Computed values

- lanthanum on the silicon site near the Si₄O₅N₂/silicon(001) interface, layer: amorphous Si₄O₅N₂, distance from interface 2: 1.5 Å, bonded atoms: 1 N + 3 O: HISS (remark: one site in one model; shallow levels aren't counted) stable charge state q for EF = EV (Si) 0.00 e, equilibrium charge state at EF = EC in Si -1 e
- H interstitial near the interfaces of a Hf₀.₅Zr₀.₅O₂/SiO₂/Si(001) gate stack, 0.7 Å inside amorphous SiO₂ from interface 1 between SiO₂ and the upper (001) surface of Si, coordinated by 2 Si (q = +1) or 1 Si (q = -1): HISS (remark: one site in one model; shallow levels aren't counted; its rebonding leaves an atom further out short of a bond; its depth differs with its charge) stable charge state q for EF = EV (Si) 1 e, equilibrium charge state at EF = EC in Si -1 e
- N on Si's site with added H near the interface of nitrided SiO2 on Si(001), 2.6 Å on the silicon side of interface no. 1: TASK (remark: one site in one model; shallow levels aren't counted; the passivant doesn't stay bonded at the defect; includes a wider rearrangement of the stack) stable charge state q for EF = EV (Si) 1 e, equilibrium charge state at EF = EC in Si -1 e
- interstitial H near the interface of ZrO2/SiO2 on Si(001), 2.4 Å into the amorphous ZrO2 from interface 2, the first interface of SiO2 with ZrO2, bonded to 1 O at charge +1, bonded to 2 Zr at charge -1: HISS (remark: one site in one model; shallow levels aren't counted) stable charge state q for EF = EV (Si) 1 e, equilibrium charge state at EF = EC in Si -1 e
- Si vacancy near the Al₂O₃/Si(001) interface, 1.8 Å into the Si from interface 2, the lower (001) face of Si against Al2O3, at a site bonded to 4 Si: HISS (remark: one site in one model; shallow levels aren't counted; a nearby site is lower; a lower state of another sort isn't counted; the defect moves or rebonds away from this site; includes a wider rearrangement of the stack; the carrier is trapped on other atoms nearby) stable charge state q for EF = EV (Si) 0.00 e, equilibrium charge state at EF = EC in Si -1 e
- interstitial H in the Si₃N₄/Si(111) interface region, site in a-Si₃N₄ at 0.1 Å from interface no. 2, bound to 1 N in the +1 state and to 1 Si in the -1 state: r²SCAN (remark: one site in one model; shallow levels aren't counted) stable charge state q for EF = EV (Si) 1 e, equilibrium charge state at EF = EC in Si -1 e
- interstitial H in the HfO₂/Si(001) interface region, a-HfO₂, 0.6 Å from interface 2 (bottom Si(001) face against HfO₂), 1 O neighbours for q = +1, 1 Si neighbours for q = -1: HISS (remark: one site in one model; shallow levels aren't counted) stable charge state q for EF = EV (Si) 1 e, equilibrium charge state at EF = EC in Si -1 e
- interstitial H near the interface of HfO2/SiO2 on Si(001) (model 2), 0.6 Å into the Si from interface 4, the lower (001) face of Si against SiO2, bonded to 1 O at charge +1, bonded to 1 Hf + 1 Si at charge -1: TASK (remark: one site in one model; shallow levels aren't counted; its depth differs with its charge) stable charge state q for EF = EV (Si) 1 e, equilibrium charge state at EF = EC in Si -1 e